{"formula": "AlN", "case": "substitutional Be on the Al site complexed with substitutional Y on the Al site (Be_Al–Y_Al), ground-state structure at each charge state q", "xc": "HSE06 hybrid DFT", "remark": "not checked against measurements", "min eig(P_ij), elastic dipole tensor, q = -1, E_F − E_VBM = 0 (positive for expansion) [eV]": 0.4, "second-largest principal value of the elastic dipole tensor P_ij at q = -1 with the Fermi level at the valence band edge (positive sign for expansion) [eV]": 16.8, "highest elastic dipole principal value for the defect with charge -1, Fermi level at the top of the valence band (expansion positive) [eV]": 18.7}
{"formula": "Ru_3/m-WO₃(001) (clean surface)", "case": "prior to any reaction with the substrate", "xc": "DFT (PBEsol)", "remark": "the same calculation in r2SCAN+rVV10 missed its lab check; an atom lies within the surface", "relative energy of the upright or heaped isomer with respect to the flat-lying isomer [eV]": 0.78}
{"formula": "monoclinic HfO₂", "case": "substitutional Sr on the Hf site complexed with substitutional Ta on the Hf site (Sr_Hf–Ta_Hf), charge 0, spin 1/2, about C1 symmetry, nucleus: Ta with 7 O at 1.86 to 2.23 Å, part of the defect, 3.87 Å from the atom with the most spin", "xc": "DD-PBE0 on HSE06 geometries", "remark": "transition-metal guests' couplings missed their lab check; the PAW potential made test molecules' isotropic parts too large; the isotropic part lacks core polarization", "isotropic hyperfine coupling constant of ¹⁸¹Ta [MHz]": -0.31}
{"formula": "amorphous In-Ga-Zn oxide (In:Ga:Zn = 1:1:2)", "case": "O atom (of a hydroxyl; neighbours In at 2.18 Å (which has 6 O), In at 2.19 Å (6 O); H at 0.967 Å; 0.97 Å from the defect) at an O vacancy holding two H (charge +2; as one H on metal and a hydroxyl; the missing O was bonded to 1 Ga and 2 Zn; nearest metals Ga at 1.9 Å, Zn at 2.0 Å, Zn at 2.5 Å, Ga at 3.3 Å and Zn at 3.4 Å)", "xc": "LAK on r2SCAN geometries", "remark": "such values missed their lab check; a learned potential made the glass", "electric quadrupole coupling constant C_Q of the O-17 nucleus [MHz]": -6.95, "quadrupolar asymmetry parameter η_Q": 0.64}
{"formula": "OZn", "case": "substitutional Pt on the Zn site (Pt_Zn), total magnetic moment 2 μB for q = +2 and 1 μB for q = +1", "xc": "HSE06 hybrid DFT", "remark": "the spin is unsure", "(1+/2+) double donor level above the valence band [eV]": 0.73, "(1+/2+) double donor level below the conduction band [eV]": 1.82}
{"formula": "a-In-Ga-O (cation ratio In:Ga = 1:2)", "case": "H atom (of a hydroxyl; nearest O at 0.971 and 2.31 Å; its O has Ga at 1.92 Å (which has 5 O), In at 2.10 Å (5 O)) at interstitial H (charge +1; as a hydroxyl; nearest metals Ga at 2.4 Å, In at 2.6 Å, Ga at 3.1 Å, Ga at 3.2 Å and In at 3.2 Å)", "xc": "r2SCAN meta-GGA", "remark": "such values missed their lab check, which had only other elements; a learned potential made the glass; includes a lasting rearrangement of the glass", "²H quadrupole coupling constant C_Q [MHz]": 0.277, "quadrupolar asymmetry parameter η_Q": 0.11}
{"formula": "(110) ZnF₂ with one additional ZnF₂ unit", "case": "reaction Zn* + 2 F* + HBr(g) → ZnFBr(g) + HF(g) at the added Zn atom (originally bonded to 5 F), surface area of 1.65 nm² per cell", "xc": "ωB97M-V//r2SCAN+rVV10", "remark": "r2SCAN+rVV10 missed its lab check on which materials etch", "overall ΔE per removed atom [eV]": 1.54}
{"formula": "amorphous multicomponent oxide with In, Ga and Zn cations in a mole ratio of 2:1:1", "case": "H atom (of a hydroxyl; nearest O at 0.973 and 2.26 Å; its O has In at 2.18 Å (which has 5 O), In at 2.30 Å (6 O), In at 2.31 Å (5 O); H at 2.28 Å) at an O vacancy holding two H (charge +2; as one H on metal and a hydroxyl; the missing O was bonded to 1 In, 2 Ga and 1 Zn; nearest metals Ga at 1.7 Å, Zn at 2.0 Å, In at 2.2 Å, Ga at 2.9 Å and In at 3.8 Å)", "xc": "LAK on r2SCAN geometries", "remark": "such values missed their lab check, which had only other elements; a learned potential made the glass", "²H quadrupole coupling constant C_Q [MHz]": 0.275, "quadrupolar asymmetry parameter η_Q": 0.03}
{"formula": "reaction Al(CH3)2(Cp)* → Al(CH3)(Cp)* + CH3* on Al-terminated NiAl(100)", "xc": "harmonic transition-state theory on RPBE//rev-vdW-DF2", "remark": "an adsorbate's ring lies on the surface, and has nearly left its metal", "log10(k_f/s⁻¹) at 200 °C": 8.2, "log10(k_f/s⁻¹) at 300 °C": 9.1, "log10(k_f/s⁻¹) at 400 °C": 9.7, "log10 of the reverse rate coefficient in s⁻¹ per surface site at 300 °C, for unit coverages of the reacting species": 3.8}
{"formula": "cubic La2O3", "sg": "Ia-3", "case": "As on La's site, on the 8a site with 6 O neighbours at a mean 2.45 Å", "xc": "r2SCAN meta-GGA", "nearest-neighbour distance d_NN of As (neighbour: O), charge +2 [Å]": 1.70, "displacement of As from the lattice site in charge state +2 [Å]": 0.64, "nearest-neighbour distance d_NN of As (neighbour: O), charge 0 [Å]": 1.82, "displacement of As from the lattice site in charge state 0 [Å]": 0.54}
{"formula": "amorphous multicomponent oxide with In, Ga and Zn cations in a mole ratio of 1:3:2", "case": "O atom (bonded to 2 Ga and 1 Zn; 3.40 Å from the defect) at interstitial H (charge +1; as a hydroxyl; nearest metals Zn at 2.4 Å, In at 2.5 Å, Zn at 2.6 Å, Ga at 2.8 Å and Zn at 3.5 Å)", "xc": "HSE06 on r2SCAN geometries", "remark": "such values missed their lab check; a learned potential made the glass", "electric quadrupole coupling constant C_Q of the O-17 nucleus [MHz]": 5.48}
{"formula": "a-In-Zn-O (cation ratio In:Zn = 1:1)", "case": "Zn atom (bonded to 3 O; to 4 O without the defect; 2.25 Å from the defect) at an O vacancy holding one H (charge -1; as H on metal; the missing O was bonded to 1 In and 3 Zn; nearest metals Zn at 2.2 Å, Zn at 2.2 Å, Zn at 2.2 Å, In at 2.3 Å and Zn at 2.7 Å)", "xc": "LAK on r2SCAN geometries", "remark": "such values missed their lab check; a learned potential made the glass; it may ionize in a larger cell; metals trap two of the electrons, and in HSE06 such forms are almost never as stable as charge +1", "⁶⁷Zn C_Q [MHz]": 21.7}